| formula | space group | system | theory | net spin moment [μB per atom] |
|---|---|---|---|---|
| La$_{2}$RuCoO$_{6}$ | No. 225 | - | DFT-r2SCAN | 0.50 |
| MnNiSe$_{2}$ | No. 164 | on the lattice of FeNiSe2 | DFT-PBEsol | 0.72 |
| SmLaRh$_{2}$Pt$_{2}$ | No. 44 | +3% biaxial strain in the (001) plane, other dimensions held | DFT-PBEsol | 0.95 |
| AgCr$_{3}$O$_{2}$F$_{6}$ | No. 14 | - | PBE+U | 0.25 |